| Formula | Space group | Method | Remark | Energy of mixing ΔE_mix (reference states: InGaS3 and AlGaS3, both in space group R3c) [meV/atom] |
|---|---|---|---|---|
| rhombohedral AlInGa2S6 | R3 | PW91 | doubtful: it includes the strain energy of another functional's geometry | 1.537 |